DFT results

DFT (r2SCAN) gives tungsten dinitride in P6$_{3}$/mmc, no. 194 an isotropic shear modulus μ (Hill approximation) of 240.9 GPa, a Hill-averaged Young's modulus of 598.5 GPa, a C11 of 618.6 GPa, a C12 of 207.4 GPa and a C13 of 220.5 GPa.